When melt-quenched amorphous Si25Te75 is calculated with r2SCAN+rVV10 (remark: a learned potential made the glass), the ρ is 4.727 g/cm³, the elastic modulus (E) is 17.0 GPa, the average coordination number Z is 2.54, the average distance between bonded atoms is 2.595 angstrom and the formation energy per atom is 0.0399 eV atom⁻¹.
When melt-quenched amorphous 34.2Bi2O3-65.8TiO2 (mol%) is calculated with r2SCAN+rVV10 (remark: a learned potential made the glass), the ρ is 6.742 g/cm³, the elastic modulus (E) is 75.9 GPa, the average coordination number of the cations is 5.65, the average distance between bonded atoms is 2.142 angstrom and the formation energy per atom is -2.40 eV atom⁻¹.